| Formula | Symmetry | Functional | Average As nearest-neighbor distance [Å] | Average P nearest-neighbor distance [Å] |
|---|---|---|---|---|
| monoclinic As2Br3Ca2PSi2 | Cm, no. 8 | DFT-PBEsol | 2.395 | 2.181 |
| monoclinic As7B5PSc3 | Pm, no. 6 | DFT-PBEsol | 2.063 | 1.954 |
| In4B2AsP5 | Cm | DFT-PBEsol | 2.265 | 1.988 |